Computed values

A missing Ga atom paired with a Sc-on-Ga substitution in hexagonal GaN (ground-state configuration in each charge state) was studied in r²SCAN (remark: not checked against measurements), where its lowest principal value of the elastic dipole (positive if it expands the crystal) (charge -2, Fermi level at the valence band top) equals 7.2 eV, its middle principal value of the elastic dipole (positive if it expands the crystal) (charge -2, Fermi level at the valence band top) equals 9.7 eV and its highest principal value of the elastic dipole (positive if it expands the crystal) (charge -2, Fermi level at the valence band top) equals 12.0 eV. Within HSE06 on r2SCAN geometries, an O atom (bonded to 2 In and 1 Ga; 3.26 Å from the defect) (the lower in coupling of 2 such) at two interstitial H from a split H2 (charge 0; as one H on metal and a hydroxyl; the metals nearest to either H are In at 1.9 Å, In at 2.4 Å, Ga at 2.4 Å, In at 2.5 Å and In at 2.9 Å) in non-crystalline In-Ga oxide of metal composition In:Ga = 3:1 (remark: such values missed their lab check; a learned potential made the glass) is found to have a quadrupole coupling C_Q of ¹⁷O of 4.21 MHz.